Calculations on Hf2SnS6 (space group C2/m) with rVV10 yield a hole mass (harmonic mean over directions) of 0.615 m_e, a shear modulus (Hill average) of 21.32 GPa, a Young's modulus (Hill average) of 53.67 GPa and a Poisson's ratio (Hill average) of 0.259.

Calculations on LiTiPtIn (space group F-43m, No. 216) with DFT (PBEsol) yield a hole mass (harmonic mean over directions) of 1.042 m_e, a shear modulus (Hill average) of 64.51 GPa, a Young's modulus (Hill average) of 167.1 GPa, an elastic constant C11 of 183.1 GPa and an elastic constant C12 of 112.5 GPa.

With DFT (PBEsol), we obtain for CsZnInBr5Cl (space group P1, No. 1) (remark: doubtful) a hole mass (harmonic mean over directions) of 1.826 m_e.

With TASK, we obtain for LiCuAl2SeTe3 (space group P1, No. 1) a hole mass (harmonic mean over directions) of 0.700 m_e.

Calculations on SrV2O6 (space group C2/m, No. 12) with hybrid DFT (HSE06) (remark: doubtful) yield a hole mass (harmonic mean over directions) of 3.289 m_e.

Calculations on RaCaPd2O6 (space group P3m1, No. 156) with DFT (PBEsol) yield a hole mass (harmonic mean over directions) of 2.661 m_e.

With DFT (PBEsol), we obtain for Rb2K2Sr3CaAs4 (space group Fmm2) a hole mass (harmonic mean over directions) of 0.823 m_e, a shear modulus (Hill average) of 8.41 GPa, a Young's modulus (Hill average) of 22.01 GPa, a Poisson's ratio (Hill average) of 0.309 and a longitudinal speed of sound in a polycrystal of 3.081 km/s.

Calculations on Ga5In3N8 (space group P3m1, No. 156) with DFT (r2SCAN) yield a hole mass (harmonic mean over directions) of 0.442 m_e.

Calculations on BaP2O6 (space group P-31m) with DFT-LDA (remark: doubtful) yield a hole mass (harmonic mean over directions) of 8.266 m_e.

Calculations on CsRbGa2S4 (space group C2, No. 5) with r²SCAN+SOC yield a hole mass (harmonic mean over directions) of 1.986 m_e.

Calculations on Mg2HgZn5Te8 (space group P3m1, No. 156) with r²SCAN+rVV10 yield a hole mass (harmonic mean over directions) of 0.300 m_e.

Calculations on KTlS (space group P3m1, No. 156) with DFT (PBEsol) yield a hole mass (harmonic mean over directions) of 1.052 m_e, a shear modulus (Hill average) of 8.61 GPa, a Young's modulus (Hill average) of 22.27 GPa, an elastic constant C11 of 31.11 GPa and an elastic constant C12 of 10.50 GPa.